Simulation summary

r²SCAN+rVV10 gives Li₂Ba₂Se₃ [R-3m, #166] a volume of 29 Å³/atom.